Calculations on CdHfO3 (space group R-3) with r²SCAN yield a D<sub>calc</sub> of 8.567 g cm⁻³, a mean nearest-neighbour distance of 2.081 angstrom, a lattice parameter a of 5.517 angstrom, a cell parameter along the c axis of 14.95 angstrom and a mean Cd-site bond distance (CN = 6) of 2.346 angstrom.

With r²SCAN, we obtain for LaAuZnSb<sub>2</sub> (space group P3m1) a D<sub>calc</sub> of 7.684 g cm⁻³, a mean nearest-neighbour distance of 2.787 angstrom, a lattice parameter a of 4.607 angstrom, a cell parameter along the c axis of 7.581 angstrom and an avg. 1NN shell distance (Sb site) of 2.961 angstrom.

With PBEsol, we obtain for Hg<sub>4</sub>SSe<sub>3</sub> (space group Pmmm) a D<sub>calc</sub> of 10.03 g cm⁻³, a mean nearest-neighbour distance of 2.774 angstrom, a lattice parameter a of 3.949 angstrom, a b-axis lattice constant of 5.683 angstrom, a cell parameter along the c axis of 7.901 angstrom and a mean Hg-site bond distance (CN = 6) of 2.809 angstrom.

With r²SCAN, we obtain for La<sub>2</sub>Ir<sub>2</sub>Ag (space group Immm) a D<sub>calc</sub> of 11.22 g cm⁻³, a mean nearest-neighbour distance of 2.798 angstrom, a lattice parameter a of 4.577 angstrom, a b-axis lattice constant of 5.921 angstrom, a cell parameter along the c axis of 8.410 angstrom and a mean Ag-site bond distance (CN = 4) of 2.820 angstrom.

With r²SCAN, we obtain for Ba<sub>3</sub>CaSi<sub>8</sub> (space group R32) a D<sub>calc</sub> of 3.831 g cm⁻³, a mean nearest-neighbour distance of 2.710 angstrom, a lattice parameter a of 9.367 angstrom, a cell parameter along the c axis of 11.58 angstrom, an average bond length from Ba to its 8 closest atoms of 3.378 angstrom and an average bond length from Ca to its 8 closest atoms of 3.273 angstrom.

Calculations on AgGa<sub>3</sub>As<sub>2</sub>Te<sub>2</sub> (space group P-4m2) with HSE06 yield a D<sub>calc</sub> of 5.614 g cm⁻³, a mean nearest-neighbour distance of 2.559 angstrom, a lattice parameter a of 4.145 angstrom, a cell parameter along the c axis of 12.43 angstrom and a mean Te-site bond distance (CN = 4) of 2.700 angstrom.

Calculations on KNa<sub>2</sub>Au<sub>3</sub>Sb<sub>2</sub> (space group R-3m) with HSE06 yield a D<sub>calc</sub> of 7.053 g cm⁻³, a mean nearest-neighbour distance of 2.977 angstrom, a lattice parameter a of 5.942 angstrom, a cell parameter along the c axis of 21.24 angstrom and an average bond length from Sb to its 3 closest atoms of 2.692 angstrom.

With r²SCAN, we obtain for Pt2CuAl4 (space group P4/mmm) a D<sub>calc</sub> of 8.786 g cm⁻³, a mean nearest-neighbour distance of 2.569 angstrom, a lattice parameter a of 4.197 angstrom, a cell parameter along the c axis of 6.027 angstrom and a mean Pt-site bond distance (CN = 8) of 2.584 angstrom.

With r²SCAN, we obtain for AuLaO<sub>2</sub> (space group R-3m) a D<sub>calc</sub> of 7.875 g cm⁻³, a mean nearest-neighbour distance of 2.112 angstrom, a lattice parameter a of 3.882 angstrom, a cell parameter along the c axis of 17.83 angstrom and a mean Au-site bond distance (CN = 2) of 2.001 angstrom.

Calculations on MgNbZnNi (space group F-43m) with r²SCAN yield a D<sub>calc</sub> of 6.737 g cm⁻³, a mean nearest-neighbour distance of 2.683 angstrom, a lattice parameter a of 6.196 angstrom and a mean Zn-site bond distance (CN = 8) of 2.683 angstrom.

With r²SCAN, we obtain for HfTa<sub>2</sub>Mo<sub>3</sub>C<sub>6</sub> (space group P4/mmm) a D<sub>calc</sub> of 11.40 g cm⁻³, a mean nearest-neighbour distance of 2.202 angstrom, a lattice parameter a of 3.137 angstrom, a cell parameter along the c axis of 13.32 angstrom and a mean Mo-site bond distance (CN = 6) of 2.219 angstrom.

With PBEsol, we obtain for Co<sub>2</sub>CuAl<sub>3</sub> (space group C2/m) a D<sub>calc</sub> of 6.171 g cm⁻³, a mean nearest-neighbour distance of 2.455 angstrom, a lattice parameter a of 8.134 angstrom, a b-axis lattice constant of 5.689 angstrom, a cell parameter along the c axis of 6.461 angstrom and a lattice angle β of the conventional cell of 109.2 °.

Calculations on SbSF (space group Pnma) with r2SCAN+D3(BJ) yield a D<sub>calc</sub> of 5.106 g cm⁻³, a mean nearest-neighbour distance of 2.367 angstrom, a lattice parameter a of 6.893 angstrom, a b-axis lattice constant of 3.766 angstrom, a cell parameter along the c axis of 8.660 angstrom and an average bond length from Sb to its 6 closest atoms of 2.575 angstrom.

With r²SCAN, we obtain for Ag3SbO4 (space group P-43n) (-2% uniaxial strain along [110]) a D<sub>calc</sub> of 6.875 g cm⁻³, a mean nearest-neighbour distance of 2.064 angstrom, a minimum first-shell distance around Sb of 1.895 angstrom, a maximum first-shell bond length around antimony of 1.900 angstrom and a mean lateral strain ε<sub>lat</sub> of 0.907 %.

With r²SCAN, we obtain for NiAg<sub>3</sub> (space group I4/mmm) a D<sub>calc</sub> of 10.25 g cm⁻³, a mean nearest-neighbour distance of 2.789 angstrom, a lattice parameter a of 3.982 angstrom, a cell parameter along the c axis of 7.814 angstrom and a mean Ag-site bond distance (CN = 12) of 2.798 angstrom.

With HSE06, we obtain for BeMg3Se4 (space group I-42m) a D<sub>calc</sub> of 3.478 g cm⁻³, a mean nearest-neighbour distance of 2.380 angstrom, a lattice parameter a of 5.767 angstrom, a cell parameter along the c axis of 11.42 angstrom and a mean Mg-site bond distance (CN = 4) of 2.573 angstrom.

Calculations on AuAg<sub>2</sub>Zn (space group P4/mmm) with r²SCAN (remark: doubtful: two programs disagree under PBEsol) yield a D<sub>calc</sub> of 12.02 g cm⁻³.

With r²SCAN, we obtain for Zr<sub>5</sub>Sn<sub>3</sub>O<sub>16</sub> (space group P1) a D<sub>calc</sub> of 6.613 g cm⁻³, a mean nearest-neighbour distance of 2.078 angstrom, a lattice parameter a of 5.094 angstrom, a b-axis lattice constant of 5.236 angstrom, a cell parameter along the c axis of 10.06 angstrom and an average bond length from Zr to its 7 closest atoms of 2.163 angstrom.

With r²SCAN, we obtain for RbNaCdSnCl6 (space group R3) a D<sub>calc</sub> of 3.187 g cm⁻³, a mean nearest-neighbour distance of 2.729 angstrom, a lattice parameter a of 7.385 angstrom, a cell parameter along the c axis of 18.28 angstrom and a mean Na-site bond distance (CN = 6) of 2.899 angstrom.

Calculations on FrRbCuAgTe<sub>2</sub> (space group C2/m) with HSE06 yield a D<sub>calc</sub> of 5.744 g cm⁻³, a mean nearest-neighbour distance of 3.055 angstrom, a lattice parameter a of 23.77 angstrom, a b-axis lattice constant of 4.674 angstrom, a cell parameter along the c axis of 8.137 angstrom and a lattice angle β of the conventional cell of 109.9 °.

With HSE06, we obtain for Mg<sub>2</sub>HgZnTe<sub>4</sub> (space group Pmm2) a D<sub>calc</sub> of 5.205 g cm⁻³, a mean nearest-neighbour distance of 2.738 angstrom, a lattice parameter a of 4.534 angstrom, a b-axis lattice constant of 9.069 angstrom, a cell parameter along the c axis of 6.401 angstrom and a mean Mg-site bond distance (CN = 4) of 2.790 angstrom.

With r²SCAN, we obtain for Ba<sub>2</sub>TlIO<sub>6</sub> (space group R-3) a D<sub>calc</sub> of 6.798 g cm⁻³, a mean nearest-neighbour distance of 2.131 angstrom, a lattice parameter a of 6.377 angstrom, a cell parameter along the c axis of 14.61 angstrom and a mean Ba-site bond distance (CN = 6) of 2.810 angstrom.

Calculations on Au<sub>5</sub>AgAl (space group P4/mmm) with r²SCAN yield a D<sub>calc</sub> of 14.86 g cm⁻³, a mean nearest-neighbour distance of 2.685 angstrom, a lattice parameter a of 4.140 angstrom, a cell parameter along the c axis of 7.299 angstrom and a mean Al-site bond distance (CN = 8) of 2.588 angstrom.

With r²SCAN, we obtain for Cs<sub>2</sub>TaOBrF<sub>4</sub> (space group I4mm) a D<sub>calc</sub> of 4.497 g cm⁻³, a mean nearest-neighbour distance of 2.292 angstrom, a lattice parameter a of 6.963 angstrom, a cell parameter along the c axis of 9.421 angstrom and an avg. 1NN shell distance (F site) of 1.941 angstrom.